TiAl3-type Ga3Hf by r2SCAN meta-GGA -> bulk modulus B 114 GPa
Bi2Ba2O5 [P4/mmm, no. 123] by r2SCAN meta-GGA -> theoretical band gap 0.0 eV
Al4InSc5 [P4/mmm, no. 123] by r2SCAN meta-GGA -> optical reflectivity R at 450 nm 54 %, optical reflectivity R at 550 nm 59 %, optical reflectivity R at 633 nm 61 %, optical reflectivity R at 650 nm 61 %
CrNiTl2F6 [I4/mmm, no. 139] by r2SCAN+U -> volume per atom 14 Å3/atom